Computed values

transition-state theory on optB88-vdW//r2SCAN+rVV10 (no better than guessing on published processes) run on bare tungsten(110) versus amorphous SiO2, OH coverage 4.1 nm⁻², initial uptake of HfCl4 after the inhibitor 1,3-dimethylimidazol-2-ylidene (100 Pa; a full layer wherever it stays), precursor pressure of 10 Pa (remark: r2SCAN+rVV10 missed its lab check on sticking probabilities; first steps on ideal surfaces, not a film's selectivity; one patch of a glass that a learned potential made; the limits are for a further step that takes 1 s or no time; the slab has a lower form; this approach missed its lab check on selectivity; uptake on SiO2 may be too high; uptake on W(110) is rough) finished: lower estimate of log10 of the relative uptake rate, W(110) vs. SiO2, at T = 150 °C = -15.5, lower estimate of log10 of the relative uptake rate, W(110) vs. SiO2, at T = 250 °C = -15.9, lower estimate of log10 of the relative uptake rate, W(110) vs. SiO2, at T = 350 °C = -16.2, upper limit of log10 of the uptake rate on W(110) over that on SiO2 at 150 °C = -5.6, upper limit of log10 of the uptake rate on W(110) over that on SiO2 at 250 °C = -5.4, upper limit of log10 of the uptake rate on W(110) over that on SiO2 at 350 °C = -5.2